DFT results

At the r2SCAN+rVV10 level, the (110) surface of Hg<sub>4</sub>Rh (Im-3m) shows a surface energy of 0.9 J/m².